Nb₈Ir in I4/mmm / DFT-PBEsol / formation energy -0.18 eV per atom
CuAgS₄O₁₀ in P-1 / rVV10 (remark: without LO-TO splitting) / highest zone-center phonon frequency 1056 cm⁻¹
In₂Al₂N₃P in P3m1 / DFT-PBEsol / volume 14.7 Å³ per atom
Zr3S4Se2 in Cm / r2SCAN+rVV10 / density 4.335 g/cm³ / mean distance to the nearest neighbour 2.587 Å / lattice constant a 13.60 Å / lattice constant b 3.712 Å / lattice constant c 8.786 Å / β of the conventional cell 104.8 °
YHTeSe in Pm / DFT (LDA) / volume 25.1 Å³ per atom
Mg₂Zn₂SnSiO₈ in C2/m / DFT-PBEsol / mean electron effective mass 0.28 electron masses
2H-WS₂, uniaxial strain ∥ [11-20]: +3%, transverse dimensions constant / optB88-vdW / energy relative to the unstrained cell 11.49 meV/atom / uniaxial stress, positive in tension 6.400 GPa
Ba₂HfS₄ in I4/mmm, ε_biax = -0.75% in the (001) plane / DFT-PBEsol / volume 26.3 Å³ per atom
Co₃Ag₂Sn in C2/m / PBEsol+DMFT / largest lasting moment of a d shell in the paramagnet 1.572 μB / largest instantaneous moment of a d shell 1.841 μB
Sb₂Se₂Te in R-3m, shear strain of +4.5% between the [11-20] and [0001] directions / DFT (LDA) / energy relative to the unstrained cell 6.956 meV/atom / shear stress 1.763 GPa
Nb₂PdPt₅ in C222 / RPA@r2SCAN / formation energy -0.68 eV per atom
SrCuSn in P63/mmc / DFT (LDA) / density of states within about 0.2 eV of the Fermi level 0.922 states/eV per atom